{"compound": "excess Cu atom in non-crystalline La2O3", "system": "Fermi level in the centre of the gap", "method": "DFT (r2SCAN)", "remark": "not checked against measurements; a learned potential made the glass", "most stable charge state [e]": 1}